harmonic transition-state theory on rev-vdW-DF2 run on PF2O(a) → PFO(a) + F(a) on the Ir(111) facet (remark: this method missed its lab check on barriers) finished: log10 of the forward rate constant in s⁻¹ (200 °C) = -1.6, log10 of the forward rate constant in s⁻¹ (300 °C) = 1.0, log10 of the forward rate constant in s⁻¹ (400 °C) = 2.8, log10 of the backward rate constant in s⁻¹ (300 °C, per site at unit coverages) = 6.6